Calculated properties

Task: estimate the PBEsol result for Ba2Y2O5 (No. 12).
Answer: hole mass (harmonic mean over directions) 1.321 m_e, shear modulus (Hill average) 43.80 GPa, Young's modulus (Hill average) 115.8 GPa, Poisson's ratio (Hill average) 0.322 and longitudinal speed of sound in a polycrystal 5.361 km/s

Q: What does r2SCAN give for SrCa2Mg6N6 (No. 162)?
A: The hole mass (harmonic mean over directions) is 0.572 m_e, the highest zone-centre vibration of the computed cell is 551.8 cm⁻¹ and the energy of mixing from SrMg2N2 and CaMg2N2 in the P-3m1 structure is 9.283 meV/atom.

Task: estimate the mBJ result for Pb2SnSSe2 (P-3m1) (remark: doubtful).
Answer: hole mass (harmonic mean over directions) 0.138 m_e

Task: estimate the PBEsol result for LuBiV2O8 (No. 119).
Answer: hole mass (harmonic mean over directions) 1.219 m_e, shear modulus (Hill average) 45.46 GPa, Young's modulus (Hill average) 122.5 GPa, highest zone-centre vibration of the computed cell 881.7 cm⁻¹, energy of mixing from BiVO4 and LuVO4 in the I41/amd structure 10.49 meV/atom and Poisson's ratio (Hill average) 0.347

Q: What does PBEsol give for GaAl2As2Sb (No. 6)?
A: The hole mass (harmonic mean over directions) is 0.165 m_e, the shear modulus (Hill average) is 36.55 GPa, the Young's modulus (Hill average) is 92.26 GPa, the Poisson's ratio (Hill average) is 0.262 and the Vickers hardness (empirical estimate) is 5.519 GPa.

Task: estimate the r2SCAN result for KRbTiF4Cl2 (Cm) (remark: doubtful).
Answer: hole mass (harmonic mean over directions) 5.140 m_e

Task: estimate the rev-vdW-DF2 result for Ga5AlPAs5 (No. 156).
Answer: hole mass (harmonic mean over directions) 0.117 m_e

Q: What does r2SCAN give for Pb2Sn2HgSe5 (Cm)?
A: The hole mass (harmonic mean over directions) is 0.213 m_e.

Q: What does LDA give for LaMnSbO6 (No. 149) (remark: doubtful)?
A: The hole mass (harmonic mean over directions) is 3.713 m_e.

Q: What does r2SCAN give for Mg2Zn3SSe4 (R3m)?
A: The hole mass (harmonic mean over directions) is 0.372 m_e.

Task: estimate the PBEsol+U result for Mg2ZnHgS4 (No. 111).
Answer: hole mass (harmonic mean over directions) 0.462 m_e

Task: estimate the GLLB-SC result for ZrSi5N8 (No. 216).
Answer: hole mass (harmonic mean over directions) 1.545 m_e

Task: estimate the PBEsol result for RbNaI2O6 (No. 6).
Answer: hole mass (harmonic mean over directions) 0.436 m_e

Q: What does r2SCAN+D3(BJ)-ATM give for Ag2SeI4 (No. 87) (remark: doubtful)?
A: The hole mass (harmonic mean over directions) is 1.078 m_e.

Q: What does optB86b-vdW give for CdAl4As4Te (No. 160)?
A: The hole mass (harmonic mean over directions) is 0.330 m_e.

Task: estimate the PBEsol result for CsRbTe (No. 216) (remark: doubtful).
Answer: hole mass (harmonic mean over directions) 1.919 m_e